HSE06+D3(BJ) predicts that an S vacancy near the interface of amorphous Al2O3 on monolayer MoS2 (1.5 Å into the monolayer MoS2 from interface 1, at a site bonded to 3 Mo) (remark: one site in one model) has a total spin magnetic moment (q = 0) of 0.00 Bohr magnetons and a d_min(Mo–Mo) across the vacancy, q = 0 of 3.07 angstrom.
hybrid DFT (HSE06) predicts that a Si dangling bond (backed by three Si, a centre of the Pb family) with P in place of the Si near the interface of SiO2 on Si0.75Ge0.25(110) strained to Si (1.0 Å into the Si0.75Ge0.25 from interface 1) (remark: one site in one model) has a total spin magnetic moment (q = 0) of 0.00 Bohr magnetons, a nearest-neighbor distance of the P atom, to Si, charge state 0 of 2.286 angstrom and an IAO-based partial atomic charge on P at total charge 0 of -0.30 e.
hybrid DFT (HSE06) predicts that As_In near the HfO2/In-terminated InAs(001) interface (6.7 Å into the InAs from interface 2, the lower cation-terminated (001) face of InAs against HfO2, at a site bonded to 4 As) (remark: one site in one model) has a total spin magnetic moment (q = +1) of 1 Bohr magnetons, a d(As–As), shortest bond of the As atom, q = +1 of 2.549 angstrom, an IAO-based partial atomic charge on As at total charge +1 of 0.26 e and a largest Hirshfeld-projected spin on any one atom, an As atom, charge state +1 of 0.15 Bohr magnetons.
hybrid DFT (HSE06) gives a Ge dangling bond with two Ge back bonds and one O back bond near the Ge(001)/GeO2 interface after H addition (0.8 Å into the Ge from interface 1) (remark: one site in one model) a total spin magnetic moment (q = 0) of 0.00 Bohr magnetons.
RPBE-D3(0) on r²SCAN+rVV10 geometries gives one Cl atom on a free-standing trigonal prismatic (1H) MoS2 monolayer with one top-plane S atom removed (where it lands from below) a total spin magnetic moment of 1 Bohr magnetons.
hybrid DFT (HSE06) gives a Ge-site vacancy close to the SiO2/Si0.25Ge0.75(001) interface with relaxed Si0.25Ge0.75 (3.3 Å into the Si0.25Ge0.75 from interface 2, at a site bonded to 3 Ge + 1 Si) (remark: one site in one model) a total spin magnetic moment (q = -3) of 1 Bohr magnetons, a d_min(Ge–Ge) across the vacancy, q = -3 of 2.96 angstrom and a largest Hirshfeld-projected spin on any one atom, an Ge atom, charge state -3 of 0.18 Bohr magnetons.
hybrid DFT (HSE06) predicts that a C dangling bond (backed by three Si) with As in place of the C near the interface of SiO2 on the polar faces of 4H-SiC (0.9 Å into the 4H-SiC from interface 2, the C face, (000-1), of 4H-SiC against SiO2) (remark: one site in one model) has a total spin magnetic moment (q = +1) of 1 Bohr magnetons, a nearest-neighbor distance of the As atom, to Si, charge state +1 of 2.291 angstrom, an IAO-based partial atomic charge on As at total charge +1 of -0.09 e and a largest Hirshfeld-projected spin on any one atom, an As atom, charge state +1 of 0.20 Bohr magnetons.
hybrid DFT (HSE06) gives O vacancy with 2 added H atoms near the amorphous HfO2/amorphous SiO2 interface (5.5 Å into the amorphous HfO2 from interface 1) (remark: one site in one model) a total spin magnetic moment (q = 0) of 0.00 Bohr magnetons.
hybrid DFT (HSE06) gives interstitial H near the Si(111)/Si3N4 interface (2.4 Å into the Si from interface 1, bonded to 1 Si at charge +1, bonded to 1 Si at charge -1) (remark: one site in one model) a total spin magnetic moment (q = -1) of 0.00 Bohr magnetons, a nearest-neighbor distance of the H atom, to Si, charge state -1 of 1.641 angstrom and an IAO-based partial atomic charge on H at total charge -1 of -0.23 e.
hybrid DFT (HSE06) predicts that In_i at the a-SiO2/a-InGaZnO4 interface (model no. 2) (0.6 Å into the amorphous SiO2 from interface 1, bonded to 6 O at charge +3, bonded to 6 O at charge +1) (remark: one site in one model) has a total spin magnetic moment (q = +3) of 0.00 Bohr magnetons, a nearest-neighbor distance of the In atom, to O, charge state +3 of 2.080 angstrom and an IAO-based partial atomic charge on In at total charge +3 of 1.28 e.
hybrid DFT (HSE06) predicts that an adatom of Ti on free-standing monolayer WSe2 (2H) under 2% biaxial tension (remark: such sites, shapes and spins missed their lab check) has a N_↑ − N_↓ (q = +2) of 2 Bohr magnetons, a nearest-neighbor distance of the Ti atom (to Se) in the +2 charge state of 2.55 angstrom, a Ti atom height h relative to the outer atomic plane of the sheet at charge +2 of 1.56 angstrom, a Bader net charge on titanium in charge state +2 of 1.35 e, a N_↑ − N_↓ (q = +1) of 3 Bohr magnetons and a nearest-neighbor distance of the Ti atom (to Se) in the +1 charge state of 2.60 angstrom.
hybrid DFT (HSE06) predicts that interstitial H near the Ge(001)/SiO2 interface (0.4 Å into the amorphous SiO2 from interface 2, bonded to 1 O at charge +1, bonded to 1 O at charge -1) (remark: one site in one model) has a total spin magnetic moment (q = +1) of 0.00 Bohr magnetons, a nearest-neighbor distance of the H atom, to O, charge state +1 of 0.968 angstrom and an IAO-based partial atomic charge on H at total charge +1 of 0.43 e.
hybrid DFT (HSE06) predicts that an adatom of Al on the Se face on free-standing monolayer MoSSe (Janus 2H) (remark: such sites, shapes and spins missed their lab check) has a N_↑ − N_↓ (q = +1) of 0.0 Bohr magnetons, a nearest-neighbor distance of the Al atom (to Se) in the +1 charge state of 2.74 angstrom, an Al atom height h relative to the outer atomic plane of the sheet at charge +1 of 1.98 angstrom, a Bader net charge on aluminum in charge state +1 of 0.90 e, a N_↑ − N_↓ (q = 0) of 1 Bohr magnetons and a nearest-neighbor distance of the Al atom (to Se) in the 0 charge state of 2.70 angstrom.
hybrid DFT (HSE06) predicts that an O vacancy near the interface of Hf0.5Zr0.5O2 on SiO2 on Si(001) (2.6 Å into the amorphous SiO2 from interface 4, the lower (001) face of Si against SiO2, at a site bonded to 2 Si) (remark: one site in one model) has a total spin magnetic moment (q = +2) of 0.00 Bohr magnetons and a d_min(Si–Si) across the vacancy, q = +2 of 4.71 angstrom.
hybrid DFT (HSE06) gives an N vacancy with added O near the interface of SiO2 on Si3N4 (model 2) (0.0 Å into the amorphous Si3N4 from interface 1) (remark: one site in one model) a total spin magnetic moment (q = 0) of 1 Bohr magnetons, a nearest-neighbor distance of the O atom, to Si, charge state 0 of 1.608 angstrom, an IAO-based partial atomic charge on O at total charge 0 of -0.91 e and a largest Hirshfeld-projected spin on any one atom, an Si atom, charge state 0 of 0.62 Bohr magnetons.
hybrid DFT (HSE06) predicts that a •N≡Si2Al dangling bond with an added F, near the interface of Si3N4 on polar-face Al0.25Ga0.75N (1.1 Å into the amorphous Si3N4 from interface 1, the metal face, (0001), of Al0.25Ga0.75N against Si3N4) (remark: one site in one model; the passivant doesn't stay bonded at the defect; the defect moves or rebonds away from this site) has a total spin magnetic moment (q = -2) of 0.00 Bohr magnetons, a nearest-neighbor distance of the F atom, to Al, charge state -2 of 1.927 angstrom and an IAO-based partial atomic charge on F at total charge -2 of -0.50 e.
hybrid DFT (HSE06) predicts that interstitial O near the a-Al2O3/a-InGaZnO4 interface (6.0 Å into the amorphous InGaZnO4 from interface 2, bonded to 2 O at charge +2, bonded to 1 Ga + 3 In + 1 Zn at charge -2) (remark: one site in one model) has a total spin magnetic moment (q = -1) of 1 Bohr magnetons, a nearest-neighbor distance of the O atom, to Ga, charge state -1 of 1.910 angstrom, an IAO-based partial atomic charge on O at total charge -1 of -0.66 e and a largest Hirshfeld-projected spin on any one atom, an O atom, charge state -1 of 0.55 Bohr magnetons.
hybrid DFT (HSE06) predicts that an N vacancy near the interface of SiO2 on the polar faces of Al0.25Ga0.75N (3.2 Å into the Al0.25Ga0.75N from interface 2, the N face, (000-1), of Al0.25Ga0.75N against SiO2, at a site bonded to 2 Al + 2 Ga) (remark: one site in one model) has a total spin magnetic moment (q = +1) of 0.00 Bohr magnetons and a shortest Al–Ga separation across the vacancy, charge state +1 of 3.00 angstrom.
HSE06-D3(BJ) on r²SCAN+rVV10 geometries gives one H atom on free-standing monolayer h-BN with a six-atom hole (one ring) whose 6 rim atoms each carry one H (at the transition state for passing through) (remark: a lower path may be missing; changing places with one of the sheet's atoms may be far easier; changing places with one of the sheet's atoms is probably far easier) a total spin magnetic moment of 1 Bohr magnetons and a calculated Γ-point energy gap Eg in a supercell with 72 sheet atoms of 3.79 eV.
hybrid DFT (HSE06) gives an O vacancy near the interface of amorphous La2O3 on amorphous SiO2 (2.2 Å into the amorphous La2O3 from interface 2, at a site bonded to 4 La) (remark: one site in one model) a total spin magnetic moment (q = +2) of 0.00 Bohr magnetons and a d_min(La–La) across the vacancy, q = +2 of 4.02 angstrom.
hybrid DFT (HSE06) predicts that an N vacancy with added 2 H near the interface of pseudomorphic Al0.25Ga0.75N on GaN(0001) (1.6 Å into the GaN from interface 1, the Ga face, (0001), of GaN against Al0.25Ga0.75N) (remark: one site in one model) has a total spin magnetic moment (q = -1) of 0.00 Bohr magnetons.
hybrid DFT (HSE06) predicts that a Ga dangling bond (backed by two As and one O) with Ge in place of the Ga near the interface of Al2O3 on cation-terminated In0.5Ga0.5As(001) (0.3 Å into the In0.5Ga0.5As from interface 2, the lower cation-terminated (001) face of In0.5Ga0.5As against Al2O3) (remark: one site in one model) has a total spin magnetic moment (q = -1) of 1 Bohr magnetons, a nearest-neighbor distance of the Ge atom, to As, charge state -1 of 2.513 angstrom, an IAO-based partial atomic charge on Ge at total charge -1 of 0.07 e and a largest Hirshfeld-projected spin on any one atom, an Ge atom, charge state -1 of 0.51 Bohr magnetons.
hybrid DFT (HSE06) gives an N vacancy near the interface of pseudomorphic Al0.5Ga0.5N on GaN(0001) (1.6 Å into the GaN from interface 1, the Ga face, (0001), of GaN against Al0.5Ga0.5N, at a site bonded to 4 Ga) (remark: one site in one model) a total spin magnetic moment (q = 0) of 1 Bohr magnetons, a d_min(Ga–Ga) across the vacancy, q = 0 of 2.93 angstrom and a largest Hirshfeld-projected spin on any one atom, an Ga atom, charge state 0 of 0.16 Bohr magnetons.
hybrid DFT (HSE06) predicts that interstitial hydrogen close to the interface between HfO2 and GaN(0001) (1.0 Å into the amorphous HfO2 from interface 1, the Ga face, (0001), of GaN against HfO2, bonded to 1 O at charge +1, bonded to 2 Hf at charge -1) (remark: one site in one model) has a total spin magnetic moment (q = +1) of 0.00 Bohr magnetons, a nearest-neighbor distance of the H atom, to O, charge state +1 of 0.978 angstrom and an IAO-based partial atomic charge on H at total charge +1 of 0.36 e.
hybrid DFT (HSE06) gives interstitial O near the a-HfO2/a-Al2O3 interface (5.8 Å into the amorphous HfO2 from interface 1, bonded to 3 Hf + 1 O at charge +2, bonded to 4 Hf at charge -2) (remark: one site in one model; the defect moves or rebonds away from this site; its depth differs with its charge) a total spin magnetic moment (q = -1) of 1 Bohr magnetons, a nearest-neighbor distance of the O atom, to Hf, charge state -1 of 2.063 angstrom, an IAO-based partial atomic charge on O at total charge -1 of -0.81 e and a largest Hirshfeld-projected spin on any one atom, an O atom, charge state -1 of 0.68 Bohr magnetons.
hybrid DFT (HSE06) gives O interstitial near the o-Hf0.5Zr0.5O2(100)/a-SiO2 interface (0.8 Å into the amorphous SiO2 from interface 2, bonded to 1 O + 1 Si at charge +2, bonded to 1 Hf + 2 Si at charge -2) (remark: one site in one model) a total spin magnetic moment (q = +1) of 1 Bohr magnetons, a d(O–O), shortest bond of the O atom, q = +1 of 1.301 angstrom, an IAO-based partial atomic charge on O at total charge +1 of -0.16 e and a largest Hirshfeld-projected spin on any one atom, an O atom, charge state +1 of 0.59 Bohr magnetons.
hybrid DFT (HSE06) predicts that an extra carbon atom in an interstitial position near the Al2O3/SiC(0001) boundary (4H polytype) (0.7 Å into the amorphous Al2O3 from interface 1, the Si face, (0001), of 4H-SiC against Al2O3, bonded to 1 C + 3 Si at charge +2, bonded to 4 Si at charge -2) (remark: one site in one model; its depth differs with its charge) has a total spin magnetic moment (q = +1) of 1 Bohr magnetons, a d(C–C), shortest bond of the C atom, q = +1 of 1.531 angstrom, an IAO-based partial atomic charge on C at total charge +1 of -0.78 e and a largest Hirshfeld-projected spin on any one atom, an C atom, charge state +1 of 0.37 Bohr magnetons.
hybrid DFT (HSE06) predicts that a C dangling bond (backed by three C) near the interface of SiO2 on diamond(111) (0.9 Å into the diamond from interface 2) (remark: one site in one model) has a total spin magnetic moment (q = -1) of 0.00 Bohr magnetons, a d(C–C), shortest bond of the C atom, q = -1 of 1.496 angstrom and an IAO-based partial atomic charge on C at total charge -1 of -0.45 e.
hybrid DFT (HSE06) predicts that near-interfacial nitrogen vacancy in the SiO2/GaN(1-100) system (1.7 Å into the GaN from interface 1, at a site bonded to 4 Ga) (remark: one site in one model) has a total spin magnetic moment (q = -2) of 1 Bohr magnetons, a d_min(Ga–Ga) across the vacancy, q = -2 of 2.62 angstrom and a largest Hirshfeld-projected spin on any one atom, an Ga atom, charge state -2 of 0.27 Bohr magnetons.
hybrid DFT (HSE06) predicts that interstitial O near the Ge(001)/HfO2 interface (5.9 Å into the amorphous HfO2 from interface 1, the upper (001) face of Ge against HfO2, bonded to 3 Hf + 1 O at charge 0, bonded to 3 Hf at charge -2) (remark: one site in one model) has a total spin magnetic moment (q = -1) of 1 Bohr magnetons, a nearest-neighbor distance of the O atom, to Hf, charge state -1 of 2.104 angstrom, an IAO-based partial atomic charge on O at total charge -1 of -0.64 e and a largest Hirshfeld-projected spin on any one atom, an O atom, charge state -1 of 0.52 Bohr magnetons.
hybrid DFT (HSE06) predicts that interstitial oxygen near the interfaces of a HfO2/SiO2 bilayer dielectric on Si(001) (0.1 Å into the amorphous SiO2 from interface 2, the first interface of SiO2 with HfO2, bonded to 1 Hf + 1 O + 1 Si at charge 0, bonded to 1 Hf + 1 Si at charge -2) (remark: one site in one model) has a total spin magnetic moment (q = 0) of 0.00 Bohr magnetons, a d(O–O), shortest bond of the O atom, q = 0 of 1.428 angstrom and an IAO-based partial atomic charge on O at total charge 0 of -0.45 e.
hybrid DFT (HSE06) gives a near-interface O vacancy complexed with 2 F atoms at o-Hf0.5Zr0.5O2(100)/a-Al2O3 (0.0 Å into the amorphous Al2O3 from interface 1) (remark: one site in one model) a total spin magnetic moment (q = +1) of 1 Bohr magnetons and a largest Hirshfeld-projected spin on any one atom, an O atom, charge state +1 of 0.48 Bohr magnetons.